{"formula": "InGaZnO4", "sg": "P2/m", "case": "vacancy of Zn next to interstitial H, Ga and Zn ordered in rows, charge 0, spin 1/2, about C1 symmetry", "xc": "DD-PBE0 on HSE06 geometries", "remark": "this charge is never the stable one", "total net spin on gallium atoms [electrons]": -0.01, "total net spin on hydrogen atoms [electrons]": 0.00, "total net spin on indium atoms [electrons]": 0.00, "total net spin on oxygen atoms [electrons]": 1.02, "total net spin on zinc atoms [electrons]": 0.00}
{"formula": "hexagonal GaN", "case": "native nitrogen interstitial (N_i), spin-1/2 center with charge 0, near-Cs symmetry", "xc": "r2SCAN on HSE06 geometries", "total net spin on gallium atoms [electrons]": 0.07, "total net spin on nitrogen atoms [electrons]": 0.93}